Q: What does binary-encounter-Bethe (BEB) theory on G0W0 levels//ωB97X-D3(BJ) give for gaseous Hf(NMe2)3(NSi2H6) (name: tris(dimethylamido)(disilylamido)hafnium) (remark: not checked against measurements)?
A: The σ_ion (total, electron impact, 10 eV) is 0.922 Å², the σ_ion (total, electron impact, 12 eV) is 2.60 Å², the σ_ion (total, electron impact, 15 eV) is 7.17 Å², the σ_ion (total, electron impact, 20 eV) is 16.8 Å², the σ_ion (total, electron impact, 30 eV) is 30.1 Å² and the σ_ion (total, electron impact, 50 eV) is 40.2 Å².